DFT-LDA predicts that Cd substituting for Tl (6-fold site) in Nb2Tl5S4Cl9 (Immm) (1 in 10) (remark: doubtful) has a total spin moment per cell of 0.307 Bohr magnetons and a highest spin moment of any atom of 0.062 Bohr magnetons.
PBEsol+SOC gives the neutral H interstitial (H_i) in VTi2O6 (P4_2/mnm) (36-atom cell) a total spin moment per cell of 4.999 Bohr magnetons, a highest spin moment of any atom of 1.014 Bohr magnetons and a largest magnitude of the atomic orbital moment μL of 0.030 Bohr magnetons.
DFT-LDA gives a Te-on-I substitution (TeI) in LaFBrI (R3m) (1 in 7) a total spin moment per cell of 1 Bohr magnetons and a highest spin moment of any atom of 0.494 Bohr magnetons.
PBEsol+D3(BJ) predicts that a Bi-on-Sr substitution (BiSr) (8-fold site) in strontium orthogermanate (Sr2GeO4) (P2_1/c) (1 in 8) has a total spin moment per cell of 1 Bohr magnetons.
PBEsol+U predicts that a Rh-on-Ti substitution (RhTi) in ecandrewsite (zinc metatitanate) (1 in 8) has a total spin moment per cell of 1 Bohr magnetons and a highest spin moment of any atom of 0.536 Bohr magnetons.
DFT (r2SCAN) predicts that a S-on-Ga substitution (SGa) (3-fold site) in iron trigallide (FeGa3) (P4_2/mnm) (1 in 24) (remark: doubtful) has a total spin moment per cell of 1 Bohr magnetons and a highest spin moment of any atom of 0.856 Bohr magnetons.
TM gives a neutral Si antisite on the Te site (SiTe) in Na2SiTeO6 (R3) (40-atom cell) a total spin moment per cell of 2 Bohr magnetons and a highest spin moment of any atom of 0.437 Bohr magnetons.
DFT (PBEsol) predicts that a P-on-O substitution (PO) (5-fold site) in BaO3 (Aea2) (4.17% P) has a total spin moment per cell of 1 Bohr magnetons and a highest spin moment of any atom of 0.109 Bohr magnetons.
optB88-vdW predicts that a Ni-on-Ir substitution (NiIr) in InIrMg2O6 (R3) (1 in 4) (remark: not the ground state) has a total spin moment per cell of 7 Bohr magnetons and a highest spin moment of any atom of 1.185 Bohr magnetons.
LDA+U gives Mn substituting for Ta in NiTa2O6 (P42/mnm) (1 in 8) (remark: doubtful: the moment doesn't fit the electron count, so bands are partly filled on this k-mesh) a total spin moment per cell of 10.1 Bohr magnetons and a highest spin moment of any atom of 3.008 Bohr magnetons.
SCAN+rVV10 gives a neutral Sn-site vacancy (VSn) (next to 4 Si) in Sn3GeSi2 (I-4m2) (30-atom cell) (remark: doubtful) a total spin moment per cell of 0.273 Bohr magnetons and a highest spin moment of any atom of 0.113 Bohr magnetons.
DFT (r2SCAN) gives a neutral Mg interstitial in MgNiF5 (C2/c) (28-atom cell) (remark: not the ground state) a total spin moment per cell of 8.003 Bohr magnetons and a highest spin moment of any atom of 1.965 Bohr magnetons.
DFT (r2SCAN) predicts that a neutral Zn vacancy (site 5 of 7) in CdZn7S6Se2 (P1) (32-atom cell) has a total spin moment per cell of 1.944 Bohr magnetons and a highest spin moment of any atom of 0.328 Bohr magnetons.
DFT-LDA gives a neutral N-site vacancy (VN) (next to 3 Al and 2 Sc) in Al2ScN3 (P-6m2) (48-atom cell) (remark: doubtful) a total spin moment per cell of 0.060 Bohr magnetons and a highest spin moment of any atom of 0.003 Bohr magnetons.
DFT (PBEsol) predicts that Au substituting for Pt (site 4 of 4) in VPt9Pd2 (P4/mmm) (1 in 36) (remark: doubtful) has a total spin moment per cell of 1.341 Bohr magnetons.
PBEsol+D3(BJ) gives an Ag-on-Zn substitution (AgZn) (site 6 of 6) in zinc oxide (ZnO) (P3m1) (16.7% Ag) a total spin moment per cell of 1 Bohr magnetons and a highest spin moment of any atom of 0.352 Bohr magnetons.
r²SCAN+rVV10 predicts that a Mo-on-S substitution (MoS) in hexagonal gallium(II) sulfide (1 in 16) has a total spin moment per cell of 4 Bohr magnetons and a highest spin moment of any atom of 3.025 Bohr magnetons.
DFT-LDA gives a Pb-on-La substitution (PbLa) (site 1 of 2) in cubic lanthanum oxide (Ia-3) (1 in 16) a total spin moment per cell of 0.998 Bohr magnetons and a highest spin moment of any atom of 0.202 Bohr magnetons.
r²SCAN+D3(BJ) gives a C-on-N substitution (CN) in MgHN (Ama2) (1 in 16) a total spin moment per cell of 1 Bohr magnetons and a highest spin moment of any atom of 0.176 Bohr magnetons.
OFR2 gives an Au-on-Cd substitution (AuCd) (site 4 of 4) in ZnCd4S4Te (R3m) (1 in 16) (remark: doubtful) a total spin moment per cell of 0.212 Bohr magnetons and a highest spin moment of any atom of 0.021 Bohr magnetons.
DFT (r2SCAN) gives Sn substituting for Bi in In2PBi (I-42d) (1 in 8) (remark: doubtful) a total spin moment per cell of 0.500 Bohr magnetons and a highest spin moment of any atom of 0.076 Bohr magnetons.
r²SCAN+rVV10 gives a P-on-O substitution (PO) in a sheet of HPbOI (25% P) (remark: doubtful) a total spin moment per cell of 0.167 Bohr magnetons and a highest spin moment of any atom of 0.034 Bohr magnetons.
DFT (PBEsol) gives a neutral Zr-on-In antisite in Y3In3ZrTe8 (R-3m) (30-atom cell) (remark: doubtful: the moment doesn't fit the electron count, so bands are partly filled on this k-mesh) a total spin moment per cell of 0.710 Bohr magnetons and a highest spin moment of any atom of 0.412 Bohr magnetons.
rVV10 predicts that a neutral O vacancy (next to 1 U) in USb2O6 (C2/m) (36-atom cell) has a total spin moment per cell of 2 Bohr magnetons.